Simulation summary

optB88-vdW//rev-vdW-DF2 run on loss of one H atom from adsorbed CH2CHCHO to the Rh(111) surface, leaving CH2CHCO* and H* (remark: the same calculation in rev-vdW-DF2 missed its lab check) finished: ETS − EIS, with the adsorbed reactant as initial state = 0.38 eV, transition-state energy relative to the gas-phase reactant = -1.67 eV
DFT-r2SCAN run on Ni5Al3 (Cmmm), off-center N_Ni, Ni on Wyckoff site 4h, axes chosen so that a < b finished: relaxation volume in a 192-site supercell = 1.9 Å^3, distance from the point-defect atom to the closest aluminum atom = 1.85 Å, displacement of the N defect atom from its site center = 1.26 Å, Bader charge of the N defect atom = -2.38 e
HSE06 ΔSCF on r2SCAN+rVV10 geometries run on β-Si3N4 (0001) facet functionalized with NH2 at 6.0/nm² and NH at 6.0/nm², C atom (in C4H12NSi; bonded to 2 H, N and C; one of 2 alike) of the adsorbed product of the step N-H* + SiH2(NEt2)2 → N-SiH2(NEt2)* + HNEt2, coverage 0.67 × 10¹⁴ cm⁻² (remark: its lab check passed, but had no case like this; the product may have lower forms) finished: carbon 1s ionisation energy referred to the adsorbate-free surface's vacuum level after calibration against a single measured line = 289.99 eV
DFT-HSE06 run on 4H-silicon carbide, Ga_Si defect, site 2b, first coordination shell 4 × C, average site–C distance 1.89 Å (remark: a further charge may be stable; not checked against measurements) finished: most positive stable charge state = 0.00 e, lowest stable defect charge state = -1 e
r2SCAN with semicore states run on a-InGaZnO (In:Ga:Zn = 1:3:2), In atom (bonded to 5 O at 2.02 to 2.33 Å), defect-free quenched configuration #1 (remark: such values missed their lab check, which had only other elements; a learned potential made the glass) finished: ¹¹⁵In quadrupole coupling C_Q (eQV_zz/h) = -346 MHz
HSE06 on r2SCAN geometries run on a-InGaZnO (In:Ga:Zn = 1:2:1), O atom (bonded to 1 In, 2 Ga and 1 Zn; 3.10 Å from the defect) at an O vacancy holding one H (charge +1; as H on metal; the missing O was bonded to 1 In, 2 Ga and 1 Zn; nearest metals Ga at 1.8 Å, In at 2.0 Å, Ga at 2.5 Å, Zn at 2.6 Å and Ga at 3.7 Å) (remark: such values missed their lab check; a learned potential made the glass) finished: oxygen-17 quadrupolar coupling C_Q = 2.03 MHz
ωB97X-D3(BJ) run on gaseous Ir(CH3)(CO)4 finished: dipole moment = 0.53 D
BEEF-vdW on rev-vdW-DF2 geometries run on pristine Mo(110), ordered monolayer of the carboxylic acid C19H38O2 (R-COOH → RCOO* + ½ H2, R = octadecyl) (remark: this kind of calculation missed its lab check; at one density or more, a carboxylate has bent over, and binds through its carbon too) finished: most favourable monolayer density in terms of energy per molecule (of 3.58, 4.09 and 4.77) = 3.58 molecules/nm²
binary-encounter-Bethe (BEB) theory on Hartree-Fock orbitals with an ωB97M-V threshold run on gaseous cyclopentanone (remark: not checked against measurements) finished: Maxwellian-averaged ionization rate coefficient at an electron temperature of 2 eV = 1.9e-16 m³/s, Maxwellian-averaged ionization rate coefficient at an electron temperature of 3 eV = 1.7e-15 m³/s, Maxwellian-averaged ionization rate coefficient at an electron temperature of 5 eV = 1.3e-14 m³/s, Maxwellian-averaged ionization rate coefficient at an electron temperature of 10 eV = 7.4e-14 m³/s
ωB97X-D3(BJ) run on ligand redistribution Al(CH3)2Cl(g) + BH3(g) → AlH(CH3)2(g) + BH2Cl(g) finished: Al–Cl interatomic distance for the bond that reacts in the first reactant = 2.11 Å, Al-Cl Mayer BO (reacting bond, reactant 1) = 1.14, Hirshfeld atomic charge on aluminum in reactant 1 = 0.58 e, R_B–H (reacting bond in reactant 2) = 1.20 Å, B–H Mayer bond order in the second reactant (reacting bond) = 0.98, Hirshfeld charge of the boron atom in the second reactant = 0.18 e
DFT-r2SCAN run on P63mc phase of ZnO incorporating 2.6×10²¹ Hf atoms per cm³ in place of 6.25% of its Zn atoms, neutral impurities periodically arranged on sites of 3m symmetry, cell dimensions from r2SCAN for the undoped crystal (remark: not checked against measurements) finished: mean nearest-neighbour distance of hafnium = 1.961 Å, d_min(Hf–NN) = 1.955 Å, longest first-neighbour distance around the hafnium atom = 1.963 Å, displacement Δr of Hf relative to the host lattice site = 0.13 Å, average nearest-neighbor distance of the replaced atom in the undoped crystal = 1.973 Å
CCSD(T)//ωB97X-D3(BJ) run on electron-impact ion-pair formation from gas-phase ScI2(OH) yielding ScI2⁺ and OH⁻ (remark: not checked against measurements) finished: Eth (thermochemical, 0 K) = 10.83 eV
DFT (LDA) run on ZrO2:Gd,Ti (P21/c monoclinic), Gd on 12.5% and Ti on 6.25% of cation sites, compensating vacancies on 3.12% of O sites, σ = 0, single SQS configuration, Zr26Gd4Ti2O62 finished: orientationally averaged static dielectric constant, clamped cell = 20.2, smallest eigenvalue of the static εr tensor at zero strain change = 16.5, intermediate principal value of the clamped static dielectric tensor = 20.8, maximum principal static dielectric constant, strain-clamped = 23.2
r2SCAN+rVV10 run on slab model of the orthorhombic Pca21 Hf0.5Zr0.5O2 (001) surface (free-standing, 6 cation layers), polar axis c, Hf and Zr in alternate planes, 1×2 cell, with 2 × (OH⁻ added on the positive face and H⁺ added on the negative face), doped with 1 Ge for Hf per 53 Å² cell, dopants in the middle layers (remark: not checked against measurements) finished: average ECN of Ge = 4.7, average Ge–ligand distance in the first coordination shell = 1.864 Å, mean QTAIM charge of Ge = 2.47 e, mean bond-vector change far from the dopant atoms = 0.04 Å
PBEsol + Boltzmann transport with a constant mean free path run on LaRu2P2 (I4/mmm), at the r2SCAN equilibrium geometry (remark: not checked against measurements) finished: transverse Lorentz-force magnetoresistance Δρ/ρ (mean over three axes, B × MFP = 100 T nm) = 0.44 %, transverse Lorentz-force magnetoresistance Δρ/ρ (mean over three axes, B × MFP = 1000 T nm) = 17 %, ordinary (orbital) longitudinal magnetoresistance averaged over three axes at a field–mean-free-path product of 100 T nm = 0.20 %, ordinary (orbital) longitudinal magnetoresistance averaged over three axes at a field–mean-free-path product of 1000 T nm = 8.9 %
B2GP-PLYP-D3(BJ)//ωB97X-D3(BJ) run on gas-phase dissociative electron attachment e⁻ + SnMe3(Me-amd) → SnMe2(Me-amd) + CH3⁻, Me-amd: N,N'-dimethylacetamidinato (remark: not checked against measurements) finished: Eth (thermochemical, 0 K) = 2.88 eV
HISS run on an N dangling bond (backed by two Ga and one Al) near the interface of Si3N4 on the polar faces of Al0.25Ga0.75N, 1.0 Å into the Al0.25Ga0.75N from interface 2, the N face, (000-1), of Al0.25Ga0.75N against Si3N4, total charge 0, reaction: N• + H2 → N-H + H (remark: one path at one site in one model; the dangling bond's spin starts on another atom; the bonds that change differ from those named; the released atom ends up bonded, not free; an end point may not be fully relaxed; not checked against measurements) finished: ΔE of reaction, isolated reactants to isolated products = 0.18 eV
LAK run on an O vacancy in a stack of orthorhombic Hf0.5Zr0.5O2 between W(001) electrodes, 4.0 Å from the electrode's outer plane at interface 2, in the orthorhombic Hf0.5Zr0.5O2, at a site bonded to 1 Hf + 2 Zr, 7.5×10¹³ per cm² (remark: one site in one model; not checked against measurements) finished: E_form (EF = electrode Fermi level, μ referenced to molecular O2) = 5.96 eV, energy cost of moving oxygen from this site to an interstitial site deep in the electrode (negative when favourable) = 5.96 eV, relocation energy of oxygen from this site to the nearest interface (negative if favorable) = 1.05 eV
PBEsol on rescaled r2SCAN geometries run on one additional Cl atom incorporated in an amorphous Ta36Si14N50 matrix, in one cell, at the highest saddle of the easiest endless path, with nearby atoms Ta 2.25, N 2.30, Ta 2.31, Ta 2.45, N 2.53, Ta 2.79 Å away, without zero-point energy (remark: not checked against measurements; for H in metallic glasses such barriers are mostly above the measured ones; a learned potential made the glass) finished: Ea,perm (per atom, vs. Cl2 gas) = 3.67 eV
DFT-r2SCAN run on CuAl (C2/m), off-center Cl_Cu, Cu(4i) site with dNN = 2.49 Å (to Al), cell angle β = 125° (remark: not checked against measurements; a host atom left its site as it relaxed) finished: formation energy relative to the most stable Cl site in the extreme Cu-rich limit, where a native defect has zero formation energy = 0.60 eV, formation energy relative to the most stable Cl site in the extreme Al-rich limit, where a native defect has zero formation energy = 0.30 eV, ΔEf relative to the most stable Cl site (midpoint chemical potentials) = 0.30 eV
r2SCAN+rVV10 run on slab model of the orthorhombic Pca21 ZrO2 (111) surface (free-standing, 2 cation layers), polar axis along c, 4 H2O adsorbed on each surface and 1 H⁺ transferred from the positive to the negative surface per 46 Å² cell (remark: not checked against measurements) finished: avg. O bond length (O CN = 3, negative polar face) = 2.13 Å, average partial charge (Bader) of O with cation coordination number 3 at the negative polar surface = -1.32 e, avg. O bond length (O CN = 4, negative polar face) = 2.18 Å, average partial charge (Bader) of O with cation coordination number 4 at the negative polar surface = -1.34 e, mean metal–OH distance for OH bonded to 1 metal atom at the negative polar face = 2.19 Å, average net Bader charge of 1-fold cation-coordinated OH at the negative polar surface = -0.69 e
DFT-HSE06 run on IGZO (InGaZnO4) (P2/m), Li_Zn-N_O pair, Ga and Zn ordered in rows, charge -1, spin 1/2, on the O site with 2 Ga and 2 Zn at a mean 2.03 Å, about Cs symmetry, nucleus: O with 1 Ga at 2.00 Å and 3 In at 2.19 to 2.21 Å, 2.79 Å from the atom with the most spin, mean of 2 alike finished: ¹⁷O A-tensor eigenvalue of smallest magnitude = -3.70 MHz, ¹⁷O A-tensor eigenvalue of intermediate magnitude = -3.94 MHz, largest-magnitude principal value of the ¹⁷O hyperfine tensor = -16.3 MHz, core spin-polarisation contribution to A_iso(¹⁷O) = 3.11 MHz
r2SCAN+rVV10 run on model native oxide of Cu: Cu2O(100), bridging OH coverage 5.6 per nm², (benzene)(1,3-cyclohexadiene)ruthenium adsorbed, 1.43 nm² surface unit cell (remark: not checked against measurements) finished: adsorption energy of the intact molecule, negative when bound = -0.99 eV
DFT-r2SCAN run on a-InGaZnO (In:Ga:Zn = 10:1:1), Zn atom (neighbours O at 1.89, 1.93, 1.95 and 2.24 Å; nearest metal In at 2.99 Å), defect-free quenched configuration #2 (remark: not checked against measurements; a learned potential made the glass) finished: initial-state chemical shift of the Zn 1s binding energy from its mean in the defect-free film = 0.18 eV
RPBE run on diffusion of the Ni vacancy along the Σ5 (210)[001] symmetric tilt grain boundary in CsCl-type NiAl (remark: not checked against measurements) finished: energy of the defect at the boundary minus that of the same defect in bulk NiAl = -0.05 eV
r2SCAN+rVV10 run on Hf(OiPr)4 adsorbed on TiN(111), with a full layer of O in the places of the next N, adsorbed without dissociation, 0.68/nm² (remark: an idealized termination; at best metastable, as a reacted form is lower in r2SCAN+rVV10; a bond of the surface opens) finished: minimum Hf-O distance between adsorbate Hf and surface O = 2.60 Å, minimum O-Ti distance between adsorbate O and surface Ti = 1.89 Å, largest Hf-O bond length change upon adsorption = 0.225 Å, largest C-O bond length change upon adsorption = 0.071 Å, largest change in C-C bond length on adsorption = -0.010 Å
ωB97M-V//ωB97X-D3(BJ) run on gaseous Rh(OAc)3, name: tris(acetato)rhodium finished: energy change of the cation on relaxation from the neutral geometry = -0.20 eV, negative-ion energy change on relaxing from the neutral's geometry = -1.63 eV
PBEsol with a finer k-mesh on r2SCAN+rVV10 geometries run on MFM capacitor at V = 0 (film: Pca21 Hf0.5Zr0.5O2 (001), both electrodes: Mo (110)), t = 8 cation layers, ordered alloy, bcc Mo strained to film, monodomain, abrupt interfaces, P = 0 for cubic fluorite, +1/2 F per outermost cation at top interface, P down (away from top) (remark: the same calculation in HSE06 missed its lab check) finished: Schottky barrier for electrons ΦBn (P away from the contact) = 1.18 eV, n-type Schottky barrier with polarisation pointing towards the interface = 1.30 eV, Φp (P pointing away from the interface) = 2.85 eV, p-type Schottky barrier with polarisation pointing towards the interface = 2.73 eV
r2SCAN+rVV10 run on 6-cation-layer CeO2(100) slab (fluorite, Fm-3m) in vacuum, 1 NH3 adsorbed on each surface per 29 Å² cell (remark: not checked against measurements) finished: cation layer 1–2 spacing (surface layer = 1, avg. of both sides) = 2.695 Å, cation layer 2–3 spacing (surface layer = 1, avg. of both sides) = 2.717 Å, cation layer 3–4 spacing (surface layer = 1, avg. of both sides) = 2.714 Å
PBEsol ΔSCF on HSE06 geometries run on nitrided SiO2 film on the Si(001) substrate, O atom (bonded to 2 Si at 1.62 to 1.65 Å with an angle of 153°; 3.1 Å from the defect's centre; 0.9 Å into the amorphous SiO2 from the interface) at an N dangling bond (backed by two Si) with S in place of the N (charge 0; 2.1 Å into the amorphous SiO2 from the interface) in a stack (remark: atoms' shifts narrowly missed their lab check; one small model of the interface) finished: EB − ⟨EB⟩ for O 1s (average taken inside the amorphous SiO2 without the defect) = -0.70 eV, ΔE_init(O 1s) relative to the mean binding energy inside defect-free a-SiO2 = 0.25 eV, screening contribution to the O 1s binding-energy shift with respect to the average inside the a-SiO2 without the defect = -0.95 eV
DFT-r2SCAN run on one additional C atom incorporated in an amorphous Ta4N5 matrix, in one cell, at the highest saddle of the easiest endless path, with nearby atoms N 1.44, Ta 2.03, Ta 2.16, Ta 2.26, Ta 2.44 Å away (remark: a learned potential made the glass; no mode is imaginary here, as the unstable one also moves the host) finished: C vibrational frequency (frozen host, lowest of three modes) = 242 cm^-1, C vibrational frequency (host atoms fixed, middle of three modes) = 610 cm^-1, ν_max of the three C modes (host fixed) = 944 cm^-1
r2SCAN-D4/SMD//B3LYP-D4 run on Ge-Si bond-breaking step in wet etching of SiGe (modeled by the GeF3-SiH3 cluster) by liquid water, associative pathway in pure water, 3 extra explicit H2O (remark: this method missed its lab check; no saddle was found, so a constrained structure stands in for it) finished: activation free energy from the separated reactants to the first transition state (Ge–O bond formation) at 25 °C = 17.0 kJ mol⁻¹